{"formula": "SrSbS2F", "sg": "P-1", "case": "antisite S on the F sublattice, site 2i at 0.0 0.25 1.0, in the growth that favours it most", "xc": "r²SCAN+rVV10 with HSE06 band edges", "remark": "further charges may be stable", "formation energy with Fermi level at valence band top (charge +2) [eV]": 0.92}
{"formula": "Sn(SO3)2", "sg": "P21/c", "case": "Sb incorporated on the Sn sublattice, in the growth that favours it most", "xc": "r²SCAN with HSE06 band edges", "formation energy with Fermi level at valence band top (charge +1) [eV]": -0.88}
{"formula": "SrCa3Hf4O12", "sg": "Pm", "case": "Al incorporated on the Hf sublattice, site 2c at 0.99 0.25 0.46, in the growth that favours it most", "xc": "r²SCAN with HSE06 band edges", "formation energy with Fermi level at valence band top (charge 0) [eV]": 1.87, "formation energy with Fermi level at valence band top (charge -1) [eV]": 3.08}
{"formula": "barium tetragermanate-type BaSi4O9", "sg": "P321", "case": "La incorporated on the Ba sublattice, in the growth that favours it most", "xc": "r²SCAN with HSE06 band edges", "remark": "further charges may be stable", "formation energy with Fermi level at valence band top (charge +1) [eV]": -2.71, "formation energy with Fermi level at valence band top (charge -1) [eV]": 9.00}
{"formula": "Na2HfSi2O7", "sg": "P-1", "case": "antisite Si on the Hf sublattice, in the growth that favours it most", "xc": "r²SCAN with HSE06 band edges", "remark": "further charges may be stable", "formation energy with Fermi level at valence band top (charge +1) [eV]": 0.36, "formation energy with Fermi level at valence band top (charge 0) [eV]": 1.79}
{"formula": "shcherbinaite (V2O5)", "case": "C incorporated on the O sublattice, site 4e at 0.25 0.57 1.0, in the growth that favours it most", "xc": "r²SCAN+rVV10 with HSE06 band edges", "formation energy with Fermi level at valence band top (charge +4) [eV]": -3.67, "formation energy with Fermi level at valence band top (charge +2) [eV]": 1.14}
{"formula": "Mg3ZnO4", "sg": "Pm-3m", "case": "Zn self-interstitial, in the growth that favours it most", "xc": "r²SCAN with HSE06 band edges", "remark": "further charges may be stable", "formation energy with Fermi level at valence band top (charge +2) [eV]": 1.47}
{"formula": "BaZrO3", "sg": "I4/mcm", "case": "Cl incorporated on the O sublattice, site 4a at 0 0 0.25, in the growth that favours it most", "xc": "r²SCAN with HSE06 band edges", "remark": "further charges may be stable", "formation energy with Fermi level at valence band top (charge +1) [eV]": -1.57}
{"formula": "CdGaON", "sg": "Pca21", "case": "antisite O on the N sublattice, in equilibrium with the phases into which the crystal would decompose", "xc": "r²SCAN with HSE06 band edges", "remark": "further charges may be stable; Its formation energy is below zero at every Fermi level, so either the crystal takes up this defect in bulk, or a competing phase that would limit it isn't listed", "formation energy with Fermi level at valence band top (charge +1) [eV]": -1.94, "formation energy with Fermi level at valence band top (charge 0) [eV]": -0.31}
{"formula": "LaZnSbO", "sg": "P4/nmm", "case": "F on O's site, in the growth that favours it most", "xc": "r²SCAN with HSE06 band edges", "remark": "further charges may be stable", "formation energy with Fermi level at valence band top (charge +1) [eV]": -0.14, "formation energy with Fermi level at valence band top (charge 0) [eV]": 0.44}
{"formula": "MgSeO3", "sg": "Pnma", "case": "Fe incorporated on the Mg sublattice, in the growth that favours it most", "xc": "r²SCAN with HSE06 band edges", "formation energy with Fermi level at valence band top (charge +3) [eV]": -0.32, "formation energy with Fermi level at valence band top (charge +2) [eV]": -0.54, "formation energy with Fermi level at valence band top (charge +1) [eV]": -1.02, "formation energy with Fermi level at valence band top (charge 0) [eV]": 0.96}
{"formula": "Sr2NF", "sg": "Fd-3m", "case": "F on N's site, in the growth that favours it most", "xc": "r²SCAN with HSE06 band edges", "remark": "further charges may be stable", "formation energy with Fermi level at valence band top (charge +2) [eV]": -2.54, "formation energy with Fermi level at valence band top (charge +1) [eV]": -0.47, "formation energy with Fermi level at valence band top (charge 0) [eV]": 1.15}
{"formula": "baddeleyite-type NbON", "case": "Tb incorporated on the Nb sublattice, in equilibrium with the phases into which the crystal would decompose", "xc": "r²SCAN with HSE06 band edges", "formation energy with Fermi level at valence band top (charge -2) [eV]": 7.91}
{"formula": "ScVTe2O8", "sg": "P21/c", "case": "Te on Sc's site, in the growth that favours it most", "xc": "r²SCAN+rVV10 with HSE06 band edges", "remark": "further charges may be stable", "formation energy with Fermi level at valence band top (charge 0) [eV]": 1.58}
{"formula": "Ca2GeSiN4", "sg": "I-4", "case": "Ca vacancy, site 2c at 0 0.5 0.25, in equilibrium with the phases into which the crystal would decompose", "xc": "r²SCAN with HSE06 band edges", "formation energy with Fermi level at valence band top (charge +4) [eV]": 1.82, "formation energy with Fermi level at valence band top (charge +2) [eV]": 2.94}
{"formula": "orthorhombic Bi2WO6", "sg": "Pca21", "case": "Pb incorporated on the Bi sublattice, site 4a at 0.02 0.08 0, in the growth that favours it most", "xc": "r²SCAN with HSE06 band edges", "formation energy with Fermi level at valence band top (charge +1) [eV]": -0.14}